crystal  case  theory  remark  integrated IR absorption intensity per cell, polarised along the surface normal [km/mol]
α-cristobalite SiO2(101) with 4.9 single silanols per nm²  band of the rock of CH2 bonded to two C (mixed with the C-C stretch of CH2 bonded to two C; the 3rd highest in wavenumber of 5 such; one mode per cell) at the reacting site after the step O-H* + Ir(EtCp)(cod) → O-Ir(cod)* + EtCpH (cod = 1,5-cyclooctadiene), 1.6 nm² cell  r2SCAN+rVV10  not checked against measurements; the product may have lower forms  2.2
adsorbate-free (1̄11) face of monoclinic-phase HfO₂  band of the antisymmetric C-H stretch of CH3 bonded to N (the 2nd highest in wavenumber of 3 such; 2 modes per cell) at the reacting site after the step SiMe2(NMe2)2 → SiMe2(NMe2)* + NMe2*, slab model with a cell area of 1.3 nm²  PBEsol  not checked against measurements; the product may have lower forms  14
β-Si₃N₄(0001) functionalized with NH₂ at 6.0/nm² and NH at 6.0/nm²  band of the symmetric N-H stretch of hydrogen-bonded NH2 bonded to Hf and Si (one mode per cell) at the reacting site before the step N-HfCl3* + N2H4 → N-HfCl2(NHNH2)* + HCl (earlier: HfCl4 binds at N-H and loses Cl as HCl), slab model with a cell area of 1.5 nm²  r2SCAN+rVV10  not checked against measurements  11
bare Ir(111)  band of the bend of CH bonded to two C and Ir (mixed with the C-C stretch of CH bonded to two C and Ir; the highest in wavenumber of 5 such; 2 modes per cell) at the reacting site after the step RuCp2 → Ru(C5H5)* + C5H5*, 1.0 nm² cell  r2SCAN+rVV10  not checked against measurements; the product may have lower forms  0.1